charge-compensated Y-doped tetragonal Hf0.5Zr0.5O2 (P42/nmc) with Y on 12.5% of cation sites and vacancies on 3.12% of O sites, film constrained in plane to the (111) net of the polar phase, biaxially strained by +2%, own lowest-energy orientation, alloy modeled by one Hf14Zr14Y4O62 SQS by r2SCAN+rVV10 (remark: this method missed its lab check; the polar phase is strongly distorted; the tetragonal cell is distorted, and is tetragonal only on average) → total energy relative to the ferroelectric orthorhombic (Pca2_1) film -24.4 meV per formula unit
antipolar orthorhombic (Pbca) Hf0.5Zr0.5O2 with Sr on 6.25% of the cation sites and compensating vacancies on 3.12% of the O sites, clamped to the polar phase's (001) plane at 0% biaxial strain, in its own lowest orientation, one quasi-random Hf15Zr15Sr2O62 cell by r2SCAN+rVV10 (remark: not checked against measurements) → total energy relative to the ferroelectric orthorhombic (Pca2_1) film -21.5 meV per formula unit
polar o-HfO2 with 6.25% of the cations replaced by Ca and 3.12% of the O sites left vacant as compensation, film constrained in plane to the (001) net of the polar phase, biaxially strained by 0%, own lowest-energy orientation, alloy modeled by one Hf30Ca2O62 SQS by r2SCAN (remark: not checked against measurements) → total energy relative to the ferroelectric orthorhombic (Pca2_1) film 0.0 meV per formula unit
monoclinic HfO2, space group P21/c, doped with lanthanum (6.25% of cation sites) and containing 1.56% compensating oxygen vacancies, film constrained in plane to the (001) net of the polar phase, biaxially strained by -2%, own lowest-energy orientation, alloy modeled by one Hf30La2O63 SQS by r2SCAN (remark: not checked against measurements) → total energy relative to the ferroelectric orthorhombic (Pca2_1) film -22.2 meV per formula unit
tetragonal (P42/nmc) HfO2 with Al on 6.25% of the cation sites and Ta on 6.25% of the cation sites, clamped to the polar phase's (001) plane at 0% biaxial strain, in its own lowest orientation, one quasi-random Hf28Al2Ta2O64 cell by PBEsol (remark: the same calculation in r2SCAN+rVV10 missed its lab check; the tetragonal cell is distorted, and is tetragonal only on average) → total energy relative to the ferroelectric orthorhombic (Pca2_1) film 29.6 meV per formula unit
non-polar orthorhombic HfO2 (space group Pbcn) doped with 12.5 cat.% Ti, film constrained in plane to the (001) net of the polar phase, biaxially strained by -2%, own lowest-energy orientation, alloy modeled by one Hf28Ti4O64 SQS by HSE06 on r2SCAN+rVV10 geometries (remark: not checked against measurements) → total energy relative to the ferroelectric orthorhombic (Pca2_1) film -90.4 meV per formula unit
monoclinic HfO2, space group P21/c, doped with scandium (6.25% of cation sites) and containing 1.56% compensating oxygen vacancies, film constrained in plane to the (001) net of the polar phase, biaxially strained by +1%, own lowest-energy orientation, alloy modeled by one Hf30Sc2O63 SQS by LDA (remark: not checked against measurements) → total energy relative to the ferroelectric orthorhombic (Pca2_1) film -49.2 meV per formula unit
charge-compensated Ga-doped tetragonal ZrO2 (P42/nmc) with Ga on 6.25% of cation sites and vacancies on 1.56% of O sites, film constrained in plane to the (001) net of the polar phase, biaxially strained by +1%, own lowest-energy orientation, alloy modeled by one Zr30Ga2O63 SQS by HSE06 on r2SCAN+rVV10 geometries (remark: the same calculation in r2SCAN+rVV10 missed its lab check) → total energy relative to the ferroelectric orthorhombic (Pca2_1) film 4.9 meV per formula unit
polar o-ZrO2 with 12.5% of the cations replaced by Y and 3.12% of the O sites left vacant as compensation, film constrained in plane to the (001) net of the polar phase, biaxially strained by +2%, own lowest-energy orientation, alloy modeled by one Zr28Y4O62 SQS by LDA (remark: not checked against measurements; a more distorted form of the stress-free polar phase is lower) → total energy relative to the ferroelectric orthorhombic (Pca2_1) film -15.4 meV per formula unit
monoclinic Hf0.5Zr0.5O2, space group P21/c, doped with strontium (3.12% of cation sites) and containing 1.56% compensating oxygen vacancies, film constrained in plane to the (001) net of the polar phase, biaxially strained by -3%, own lowest-energy orientation, alloy modeled by one Zr16Hf15SrO63 SQS by r2SCAN+rVV10 (remark: not checked against measurements) → total energy relative to the ferroelectric orthorhombic (Pca2_1) film -15.9 meV per formula unit
ZrO2 in the tetragonal P42/nmc phase with 6.25% cerium substitution on the cation sublattice, film constrained in plane to the (111) net of the polar phase, biaxially strained by +1%, own lowest-energy orientation, alloy modeled by one Zr30Ce2O64 SQS by PBEsol (remark: the same calculation in r2SCAN+rVV10 missed its lab check) → total energy relative to the ferroelectric orthorhombic (Pca2_1) film 14.5 meV per formula unit
charge-compensated Gd-doped tetragonal HfO2 (P42/nmc) with Gd on 6.25% of cation sites and vacancies on 1.56% of O sites, film constrained in plane to the (001) net of the polar phase, biaxially strained by -1%, own lowest-energy orientation, alloy modeled by one Hf30Gd2O63 SQS by r2SCAN (remark: the same calculation in r2SCAN+rVV10 missed its lab check; the tetragonal cell is distorted, and is tetragonal only on average) → total energy relative to the ferroelectric orthorhombic (Pca2_1) film 42.8 meV per formula unit
polar o-ZrO2 with 6.25% of the cations replaced by Ba and 3.12% of the O sites left vacant as compensation, film constrained in plane to the (111) net of the polar phase, biaxially strained by +2%, own lowest-energy orientation, alloy modeled by one Zr30Ba2O62 SQS by r2SCAN (remark: not checked against measurements; the polar phase is strongly distorted; the best-oriented polar phase is strongly distorted) → total energy relative to the ferroelectric orthorhombic (Pca2_1) film 0.0 meV per formula unit
Al/Ta-codoped Hf0.5Zr0.5O2 in the antipolar Pbca phase, 6.25 cation% Al and 6.25 cation% Ta, film constrained in plane to the (001) net of the polar phase, biaxially strained by -2%, own lowest-energy orientation, alloy modeled by one Hf14Zr14Al2Ta2O64 SQS by HSE06 on r2SCAN+rVV10 geometries (remark: not checked against measurements) → total energy relative to the ferroelectric orthorhombic (Pca2_1) film -9.2 meV per formula unit
antipolar orthorhombic (Pbca) Hf0.5Zr0.5O2 doped with 6.25 cat.% Lu, charge-compensated by oxygen vacancies on 1.56% of the O sites, film constrained in plane to the (001) net of the polar phase, biaxially strained by 0%, own lowest-energy orientation, alloy modeled by one Hf15Zr15Lu2O63 SQS by PBEsol (remark: not checked against measurements) → total energy relative to the ferroelectric orthorhombic (Pca2_1) film -9.3 meV per formula unit
polar o-ZrO2 with 6.25% of the cations replaced by Nd and 1.56% of the O sites left vacant as compensation, film constrained in plane to the (001) net of the polar phase, biaxially strained by +2%, own lowest-energy orientation, alloy modeled by one Zr30Nd2O63 SQS by r2SCAN+rVV10 (remark: not checked against measurements) → total energy relative to the ferroelectric orthorhombic (Pca2_1) film -13.7 meV per formula unit
polar orthorhombic (Pca21) ZrO2, film constrained in plane to the (101) net of the polar phase, biaxially strained by -1%, in its own energetically favored orientation by PBEsol (remark: not checked against measurements) → total energy relative to the ferroelectric orthorhombic (Pca2_1) film 0.0 meV per formula unit
Ti-doped antipolar orthorhombic Pbca ZrO2 with 12.5% of the cation sites occupied by Ti, film constrained in plane to the (001) net of the polar phase, biaxially strained by -2%, own lowest-energy orientation, alloy modeled by one Zr28Ti4O64 SQS by PBEsol (remark: not checked against measurements) → total energy relative to the ferroelectric orthorhombic (Pca2_1) film -26.2 meV per formula unit
antipolar orthorhombic (Pbca) ZrO2 doped with 6.25 cat.% Lu, charge-compensated by oxygen vacancies on 1.56% of the O sites, film constrained in plane to the (001) net of the polar phase, biaxially strained by 0%, own lowest-energy orientation, alloy modeled by one Zr30Lu2O63 SQS by LDA (remark: not checked against measurements) → total energy relative to the ferroelectric orthorhombic (Pca2_1) film -8.3 meV per formula unit
polar orthorhombic (Pca21) HfO2 with Y on 6.25% of the cation sites and Ta on 6.25% of the cation sites, film constrained in plane to the (001) net of the polar phase, biaxially strained by -2%, own lowest-energy orientation, alloy modeled by one Hf28Y2Ta2O64 SQS by r2SCAN (remark: not checked against measurements) → total energy relative to the ferroelectric orthorhombic (Pca2_1) film -22.2 meV per formula unit
antipolar orthorhombic (Pbca) ZrO2 with Be on 3.12% of the cation sites and compensating vacancies on 1.56% of the O sites, clamped to the polar phase's (111) plane at +2% biaxial strain, in its own lowest orientation, one quasi-random Zr31BeO63 cell by LDA (remark: not checked against measurements) → total energy relative to the ferroelectric orthorhombic (Pca2_1) film 11.0 meV per formula unit
antipolar orthorhombic (Pbca) HfO2 doped with 6.25 cat.% Y, charge-compensated by oxygen vacancies on 1.56% of the O sites, film constrained in plane to the (001) net of the polar phase, biaxially strained by +3%, own lowest-energy orientation, alloy modeled by one Hf30Y2O63 SQS by LDA (remark: not checked against measurements) → total energy relative to the ferroelectric orthorhombic (Pca2_1) film -28.7 meV per formula unit
monoclinic HfO2, space group P21/c, doped with lanthanum (12.5% of cation sites) and containing 3.12% compensating oxygen vacancies, film constrained in plane to the (001) net of the polar phase, biaxially strained by -2%, own lowest-energy orientation, alloy modeled by one Hf28La4O62 SQS by r2SCAN+rVV10 (remark: not checked against measurements; the polar phase is strongly distorted) → total energy relative to the ferroelectric orthorhombic (Pca2_1) film 14.4 meV per formula unit
charge-compensated Sr-doped tetragonal ZrO2 (P42/nmc) with Sr on 6.25% of cation sites and vacancies on 3.12% of O sites, film constrained in plane to the (001) net of the polar phase, biaxially strained by 0%, own lowest-energy orientation, alloy modeled by one Zr30Sr2O62 SQS by r2SCAN+rVV10 (remark: this method missed its lab check; the tetragonal cell is distorted, and is tetragonal only on average) → total energy relative to the ferroelectric orthorhombic (Pca2_1) film -0.9 meV per formula unit
P21/c-Hf0.5Zr0.5O2, film constrained in plane to the (101) net of the polar phase, biaxially strained by -2%, own lowest-energy orientation, alloy modeled by one Hf16Zr16O64 SQS by HSE06 on r2SCAN+rVV10 geometries (remark: not checked against measurements; the monoclinic phase is strongly distorted) → total energy relative to the ferroelectric orthorhombic (Pca2_1) film -8.2 meV per formula unit
polar o-HfO2 with 12.5% of the cations replaced by Gd and 3.12% of the O sites left vacant as compensation, film constrained in plane to the (111) net of the polar phase, biaxially strained by +2%, own lowest-energy orientation, alloy modeled by one Hf28Gd4O62 SQS by r2SCAN (remark: not checked against measurements) → total energy relative to the ferroelectric orthorhombic (Pca2_1) film 0.0 meV per formula unit
monoclinic (P21/c) Hf0.5Zr0.5O2 with La on 6.25% of the cation sites and Ta on 6.25% of the cation sites, clamped to the polar phase's (001) plane at -2% biaxial strain, in its own lowest orientation, one quasi-random Hf14Zr14La2Ta2O64 cell by LDA (remark: not checked against measurements) → total energy relative to the ferroelectric orthorhombic (Pca2_1) film -9.5 meV per formula unit
non-polar Pbcn phase of HfO2 with 6.25% of the cations replaced by Er and 1.56% of the O sites vacant for charge compensation, film constrained in plane to the (001) net of the polar phase, biaxially strained by -2%, own lowest-energy orientation, alloy modeled by one Hf30Er2O63 SQS by r2SCAN+rVV10 (remark: not checked against measurements) → total energy relative to the ferroelectric orthorhombic (Pca2_1) film 57.1 meV per formula unit
charge-compensated Be-doped tetragonal HfO2 (P42/nmc) with Be on 3.12% of cation sites and vacancies on 1.56% of O sites, film constrained in plane to the (001) net of the polar phase, biaxially strained by -2%, own lowest-energy orientation, alloy modeled by one Hf31BeO63 SQS by LDA (remark: the same calculation in r2SCAN+rVV10 missed its lab check; the tetragonal cell is distorted, and is tetragonal only on average) → total energy relative to the ferroelectric orthorhombic (Pca2_1) film 7.0 meV per formula unit
charge-compensated La-doped tetragonal ZrO2 (P42/nmc) with La on 6.25% of cation sites and vacancies on 1.56% of O sites, film constrained in plane to the (001) net of the polar phase, biaxially strained by -3%, own lowest-energy orientation, alloy modeled by one Zr30La2O63 SQS by LDA (remark: the same calculation in r2SCAN+rVV10 missed its lab check) → total energy relative to the ferroelectric orthorhombic (Pca2_1) film -42.7 meV per formula unit
polar o-HfO2 with 6.25% of the cations replaced by Mg and 3.12% of the O sites left vacant as compensation, film constrained in plane to the (001) net of the polar phase, biaxially strained by -2%, own lowest-energy orientation, alloy modeled by one Hf30Mg2O62 SQS by r2SCAN (remark: not checked against measurements) → total energy relative to the ferroelectric orthorhombic (Pca2_1) film -25.9 meV per formula unit
tetragonal (P42/nmc) HfO2 with Ce on 12.5% of the cation sites, clamped to the polar phase's (111) plane at -2% biaxial strain, in its own lowest orientation, one quasi-random Hf28Ce4O64 cell by HSE06 on r2SCAN+rVV10 geometries (remark: the same calculation in r2SCAN+rVV10 missed its lab check; the tetragonal cell is distorted, and is tetragonal only on average) → total energy relative to the ferroelectric orthorhombic (Pca2_1) film 10.3 meV per formula unit